(Y, Nb):HfO$_2$, antipolar orthorhombic Pbca, Y/(all cations) = 6.25%, Nb/(all cations) = 6.25%, no applied stress, one SQS realization with cell contents Hf$_{28}$Y$_2$Nb$_2$O$_{64}$ | DFT (PBEsol) (remark: not checked against measurements) | shortest edge of the pseudocubic cell: 5.002 Å | middle edge of the pseudocubic cell: 5.057 Å | longest edge of the pseudocubic cell: 5.223 Å